Calculated properties

Crystal	Case	Theory	Remark	Result
zircon-type ZrSiO$_{4}$	diffusion of interstitial chlorine, path: the lowest for long-range travel along one line, charge +1	r2SCAN	a rival form or path lies close; not checked against measurements	migration volume (positive if pressure raises the barrier) 3.6 Å³; slope of the migration barrier with tensile biaxial strain in the (001) plane -121 meV/%; slope of the migration barrier with tensile strain under uniaxial stress along [100] (minimum over orientations) -184 meV/%; slope of the migration barrier with tensile strain under uniaxial stress along [100] (maximum over orientations) 68 meV/%
hydroxylated α-cristobalite SiO$_{2}$(101) surface with a single-silanol density of 4.9 OH/nm²	etch step (*NH)2(*O)SiF + HF(g) + NH3(g) → (*NH)(*O)SiF2···*NH2 + NH3(g) (HF adding across the Si-N back bond, with NH3 as the proton's relay; NH in place of two of the site's O neighbours), A = 1.63 nm² per surface cell	transition-state theory on HSE06-D3(BJ)//r2SCAN+rVV10	r2SCAN+rVV10 missed its lab check on barriers; a higher saddle may lie on the way; the products lie above the transition state; the saddle covers only a later part of the step	log10 of the rate constant of crossing the barrier in s⁻¹ (from the adsorbed state, 25 °C) 2.2; log10 of the rate constant of crossing the barrier in s⁻¹ (from the adsorbed state, 250 °C) 6.7; log10 of the rate constant of crossing the barrier in s⁻¹ (from the adsorbed state, 600 °C) 9.1